Computed values

- wurtzite GaN co-doped with Zn (8.33% of cation sites) and Ge (8.33% of cation sites), relaxed lattice parameters and positions (zero stress), one Ga40Zn4Ge4N48 SQS, no configurational averaging: r2SCAN+rVV10 (remark: not checked against measurements) lattice parameter a 3.179 Å, cell length c 5.181 Å
- wurtzite GaN with Ca on 12.5% of the cation sites and compensating vacancies on 4.17% of the N sites, stress-free, one quasi-random Ga42Ca6N46 cell: HSE (remark: not checked against measurements) lattice parameter a 3.262 Å, cell length c 5.217 Å